{"compound": "P", "space_group": "P-3m1", "method": "LDA", "electronic density of states near the Fermi level (within about 0.4 eV) [states/eV per atom]": 0.133}
{"compound": "Hf2PdCu3", "space_group": "P4mm", "method": "AM05", "theoretical band gap [eV]": 0.00}
{"compound": "Hf-Ag-Ga compound HfAgGa", "space_group": "P6̄m2", "method": "PBEsol", "remark": "without LO-TO splitting", "ω_max(Γ) [1/cm]": 224}
{"compound": "thallium lithium iridium chloride Tl₂LiIrCl₆", "space_group": "I4/m", "method": "PET-MAD-S 1.6 (machine-learned potential)", "elastic constant C44 [GPa]": 9.53, "ν_H": 0.347, "longitudinal sound velocity v_l (polycrystalline) [km/s]": 2.693, "transverse acoustic velocity v_T in polycrystalline form [km/s]": 1.305, "θ_D from elastic constants [K]": 151.5}
{"compound": "CsMg4PAs2", "space_group": "P4/mmm", "system": "at 4.5 GPa", "method": "HSE06", "lowest optical phonon frequency at Γ (imaginary shown as negative) [1/cm]": 65.96}
{"compound": "Li-Y-Pd-Sn compound LiYPdSn", "space_group": "F4̄3m", "method": "PET-OMat-S (machine-learned potential)", "ΔE_f [eV atom⁻¹]": -0.81}
{"compound": "Mo-Nb-W compound Mo₈NbW", "space_group": "P1̄", "method": "HSE06", "electronic density of states near the Fermi level (within about 0.2 eV) [states/eV per atom]": 0.408}
{"compound": "La2C2N4IBr", "space_group": "Pm", "method": "PBEsol", "direction-averaged optical dielectric constant": 5.668, "orientationally averaged refractive index in the long-wavelength limit": 2.381}
{"compound": "SrZnPd4", "space_group": "Cmmm", "method": "r²SCAN+SOC", "electronic density of states near the Fermi level (within about 0.4 eV) [states/eV per atom]": 0.458}
{"compound": "CuCNSe", "space_group": "R3m", "method": "LDA", "average electron effective mass [m₀]": 0.49}
{"compound": "lanthanum iron fluoride LaFeF₆", "space_group": "Fm3̄m", "system": "biaxially strained by +1.6% in the (110) plane, cell otherwise fixed", "method": "PET-OMat-S (machine-learned potential)", "remark": "without LO-TO splitting", "ω_max(Γ) [1/cm]": 561}
{"compound": "ordered BeTe₀.₇₅Se₀.₂₅", "space_group": "Amm2", "method": "BEEF-vdW", "mean atomic volume [Å3/atom]": 22.6}